Simulation summary

Within PBE, SrSn2Si2 [P-3m1] (+2.25% uniaxial strain along [0001], other dimensions held) is found to have a mean nearest-neighbour distance of 2.853 angstrom, a shortest Sn nearest-neighbour distance of 2.732 angstrom and a longest center-to-vertex distance in the Sn coordination polyhedron of 2.817 angstrom.
ordered SrZrSe1.5Te1.5 [Amm2] (on the lattice of Ba2Zr2Se3Te3) was studied in PBEsol, where its mean nearest-neighbour distance equals 2.852 angstrom and its Sr-site bond length averaged over the 12 nearest neighbours equals 3.745 angstrom.
A 2D sheet of ordered W0.5Mo0.5Se2 (+2% biaxial strain in its plane) was studied in PBE, where its mean nearest-neighbour distance equals 2.556 angstrom, its out-of-plane distance between the outermost atoms equals 3.303 angstrom, its shortest Mo nearest-neighbour distance equals 2.557 angstrom and its longest center-to-vertex distance in the Mo coordination polyhedron equals 2.563 angstrom.
Within LDA, a 2D sheet of MgZnPI (+1% uniaxial strain in its plane, at right angles to a shortest lattice vector) is found to have a mean nearest-neighbour distance of 2.469 angstrom, an out-of-plane distance between the outermost atoms of 4.041 angstrom, a shortest I nearest-neighbour distance of 2.847 angstrom, a longest center-to-vertex distance in the I coordination polyhedron of 2.852 angstrom and an in-plane strain perpendicular to the loading direction of -0.370 %.
Within PBEsol, NiPt [R-3m] (+2.4% uniaxial strain along [0001], other dimensions held) is found to have a mean nearest-neighbour distance of 2.642 angstrom, a shortest Ni nearest-neighbour distance of 2.642 angstrom and a longest center-to-vertex distance in the Ni coordination polyhedron of 2.679 angstrom.
Within PBEsol, NiB [P63/mmc] (+3% biaxial strain in the (0001) plane, other dimensions held) is found to have a mean nearest-neighbour distance of 1.944 angstrom, a shortest Ni nearest-neighbour distance of 2.166 angstrom and a longest center-to-vertex distance in the Ni coordination polyhedron of 2.166 angstrom.
CoCu2 [C2/m] (on the lattice of PtCu2) was studied in PBE, where its mean nearest-neighbour distance equals 2.531 angstrom and its Co-site bond length averaged over the 12 nearest neighbours equals 2.651 angstrom.
CdSiN2 [R3m] (on the lattice of HgSiN2) was studied in r2SCAN, where its mean nearest-neighbour distance equals 1.840 angstrom and its Cd-site bond length averaged over the 4 nearest neighbours equals 2.231 angstrom.
Within PBEsol, a 2D sheet of NiOCl (on the lattice of CrOCl) is found to have a mean nearest-neighbour distance of 2.047 angstrom, an out-of-plane distance between the outermost atoms of 4.733 angstrom and a Ni-site bond length averaged over the 4 nearest neighbours of 1.977 angstrom.
Within PBEsol, tellurium [Pm-3m] (+1.5% shear strain between [110] and [001]) is found to have a mean nearest-neighbour distance of 3.151 angstrom, a shortest Te nearest-neighbour distance of 3.151 angstrom and a longest center-to-vertex distance in the Te coordination polyhedron of 3.152 angstrom.
FeB-type TiSi [Pnma] (+2.25% biaxial strain in the (001) plane, other dimensions held) was studied in r2SCAN, where its mean nearest-neighbour distance equals 2.504 angstrom, its shortest Si nearest-neighbour distance equals 2.426 angstrom and its longest center-to-vertex distance in the Si coordination polyhedron equals 2.786 angstrom.
GeC [Pnnm] (on the lattice of SiC) was studied in PBEsol, where its mean nearest-neighbour distance equals 1.715 angstrom and its Ge-site bond length averaged over the 3 nearest neighbours equals 1.932 angstrom.
Within PBEsol, GeSi9C2 [Pm] (+2% uniaxial strain along [100], other dimensions held) is found to have a mean nearest-neighbour distance of 2.097 angstrom, a shortest C nearest-neighbour distance of 1.922 angstrom and a longest center-to-vertex distance in the C coordination polyhedron of 2.063 angstrom.
NiCdInZn [P4mm] (on the lattice of PtCdInZn) was studied in PBEsol, where its mean nearest-neighbour distance equals 2.751 angstrom and its Ni-site bond length averaged over the 10 nearest neighbours equals 2.844 angstrom.
Within PBE, W3Ni2 [Immm] (on the lattice of Fe3Ni2) is found to have a mean nearest-neighbour distance of 2.422 angstrom and a W-site bond length averaged over the 12 nearest neighbours of 2.591 angstrom.
Within PBEsol, Ga3As2Sb [I-4m2] (on the lattice of Al3As2Sb) is found to have a mean nearest-neighbour distance of 2.511 angstrom and a Ga-site bond length averaged over the 4 nearest neighbours of 2.532 angstrom.